First-principles data

formula	symmetry	functional	result
Pd5Ni4	I4/mmm, #139	r2SCAN	magnetic moment 0.57 Bohr magnetons per atom
Na2SnCl4I2	I4/mmm, #139	GW (G₀W₀@r2SCAN)	calculated bandgap energy 4.01 eV
HfFe2	Fd-3m, #227	LDA	density of states within about 0.2 eV of the Fermi energy 1.179 states/eV per atom; DOS spin polarization near EF -11.14 %; largest atomic spin magnetic moment 1.532 μB
ScAlPAs	I41md, #109	PET-OMat-S (machine-learned potential)	volume 18.9 Å³ per atom